Cd7ZnTe8 (cadmium zinc telluride) (#156), neutral O interstitial (O_i), 48-atom supercell
functional: DFT (PBEsol)
calculated largest energy gap near the Fermi level: 0.682 eV
calculated gap between the highest occupied and lowest unoccupied levels: 0.682 eV